First-principles data

When F-43m SiGe with [Zn_Si] = 1.5×10²¹ cm⁻³ (6.25% of Si sites) (ordered alloy, neutral dopants in a periodic supercell, undoped r2SCAN lattice parameters, without SOC) is calculated with TASK on r2SCAN geometries (remark: the same calculation in HSE06 missed its lab check), the optical effective mass (undoped host with as many holes in rigid bands) is 0.364 m_e and the unscreened plasma energy (undoped host with as many holes in rigid bands) is 3.33 eV.
When 2H-MoS2 (space group P63/mmc) with Nb replacing 3.12% of the Mo atoms (5.8×10²⁰ cm⁻³) (bulk layered host at its undoped r2SCAN+rVV10 lattice constants, regularly spaced neutral dopants, without spin-orbit effects) is calculated with TASK on r2SCAN+rVV10 geometries (remark: the same calculation in HSE06 missed its lab check), the optical effective mass (undoped host with as many holes in jellium) is 0.813 m_e and the unscreened plasma energy (undoped host with as many holes in jellium) is 0.989 eV.